At the PBEsol+SOC level, Ti3Rh in Pm-3n (on the lattice of Ti3Au) shows a near-Fermi-level density of states (DOS, window half-width ≈ 0.2 eV) of 1.541 states/eV per atom.
At the LDA level, Cu3AlS4 in I-42m shows a near-Fermi-level density of states (DOS, window half-width ≈ 0.2 eV) of 0.639 states/eV per atom.
According to r2SCAN, InCu3O2 in R-3m (at p = 10 GPa) has a near-Fermi-level density of states (DOS, window half-width ≈ 0.2 eV) of 0.115 states/eV per atom, a Drude plasma energy ħω_p averaged over directions of 2.568 eV, a free-carrier plasma energy in the ab plane of 2.883 eV, a Drude plasma energy ħω_p along the c axis of 1.778 eV, a direction-averaged ρλ of 44.87 10⁻¹⁶ Ω m² and a resistivity–mean free path product in the basal plane of 36.57 10⁻¹⁶ Ω m².
According to HSE06, α-NbPd3 (biaxial ε_∥ = -1%, (110) plane) has a near-Fermi-level density of states (DOS, window half-width ≈ 0.2 eV) of 0.328 states/eV per atom, a mean carrier speed at the Fermi energy of 6.016 10⁵ m/s, an energy relative to the unstrained structure of 3.770 meV per atom and a mean in-plane stress (negative in compression) of -4.061 GPa.